{"formula": "Y8CP6", "sg": "Fm-3m, #225", "xc": "r²SCAN", "bulk modulus [GPa]": 85}
{"formula": "Ni7O8", "sg": "Cmmm, #65", "xc": "r2SCAN+U", "bulk modulus [GPa]": 184}
{"formula": "Ca3Co4Ge4", "sg": "I-43m, #217", "xc": "r²SCAN", "bulk modulus [GPa]": 83}
{"formula": "cobalt(II) sulfide (CoS)", "sg": "P6_3mc, #186", "xc": "r²SCAN", "bulk modulus [GPa]": 69}
{"formula": "K2Nd3Te2Se2S", "sg": "R3m, #160", "xc": "r2SCAN+rVV10", "bulk modulus [GPa]": 42}
{"formula": "Pb2HfGeO6", "sg": "R3m, #160", "xc": "r²SCAN", "bulk modulus [GPa]": 161}
{"formula": "CuMgF4", "sg": "C2/m", "xc": "r2SCAN+U", "bulk modulus [GPa]": 105}
{"formula": "Re2OsC", "sg": "P-6m2, #187", "xc": "r²SCAN", "bulk modulus [GPa]": 423}
{"formula": "Ag3CuI4", "sg": "P-43m, #215", "xc": "r2SCAN+rVV10", "bulk modulus [GPa]": 35}
{"formula": "ZnGa4As4S", "sg": "Cm", "xc": "r²SCAN", "bulk modulus [GPa]": 72}
{"formula": "NH4In8(PH4)I10", "sg": "Pm, #6", "xc": "r2SCAN+rVV10", "bulk modulus [GPa]": 15}
{"formula": "Ca8FeGe", "sg": "P4/nmm, #129", "xc": "r²SCAN", "bulk modulus [GPa]": 21}
{"formula": "tungsten disulfide (WS2)", "sg": "P31m, #157", "xc": "r2SCAN+rVV10", "bulk modulus [GPa]": 53, "observed": "WS2 (P63/mmc): bulk modulus 61 GPa"}
{"formula": "CoAl5Te3O18", "sg": "C2/m, #12", "xc": "r²SCAN", "bulk modulus [GPa]": 230}
{"formula": "Be10O7N2", "sg": "P3m1, #156", "xc": "r²SCAN", "bulk modulus [GPa]": 222}
{"formula": "Ag2BiNi2V2O8(AsO4)", "sg": "C2/c, #15", "xc": "r2SCAN+U", "bulk modulus [GPa]": 101}
{"formula": "ZrNbN", "sg": "P4/mmm", "xc": "r²SCAN", "bulk modulus [GPa]": 222}
{"formula": "SmNiB3C", "sg": "I-42m, #121", "xc": "r²SCAN", "bulk modulus [GPa]": 204}
{"formula": "olivine-type Mg2GeS4", "xc": "r2SCAN+rVV10", "bulk modulus [GPa]": 60}
{"formula": "VTcN4H4", "sg": "Pmma", "xc": "r2SCAN+rVV10", "bulk modulus [GPa]": 84}
{"formula": "tetragonal zirconium oxysulfide", "sg": "P4/nmm, #129", "xc": "r²SCAN", "bulk modulus [GPa]": 179}
{"formula": "Sr4BiSbTe", "sg": "I2_12_12_1, #24", "xc": "r2SCAN+rVV10", "bulk modulus [GPa]": 35}
{"formula": "YZr2N3", "sg": "P-3m1, #164", "xc": "r²SCAN", "bulk modulus [GPa]": 229}
{"formula": "MgAlSbTe", "sg": "Pmn2_1, #31", "xc": "r2SCAN+rVV10", "bulk modulus [GPa]": 46}